crystal	symmetry	functional	remark	formation energy [eV per atom]
BaHfTa2O8	#164	SCAN	-	-3.31
Ti2NbSnS8	P2/m	TPSS	doubtful: it includes the strain energy of another functional's geometry	-0.99
Os3Ge	#194	r²SCAN	-	0.55
Y2Ni3InGe4	#115	AM05	doubtful: it includes the strain energy of another functional's geometry	-0.64
AgHg2GaS2Se2	#8	r2SCAN+rVV10	doubtful: it includes the strain energy of another functional's geometry	-0.35
Mg2Ir2Ga3	#12	PET-OMat-S (machine-learned potential)	-	-0.45
NaLi2Rh3Se6	#148	MACE-MPA-0+D3(BJ) (machine-learned potential)	-	-0.73
Ba4SrCaN2Bi2	#65	HSE	-	-0.89
AgCd2GaSe4	#6	r²SCAN	-	-0.57
AgNiS2	#194	MACE-MPA-0 (machine-learned potential)	-	-0.19
quaternary Heusler CrFeCoGe	-	r2SCAN+rVV10	-	0.03
Y5AsSe4	#71	GGA-PBEsol	-	-1.83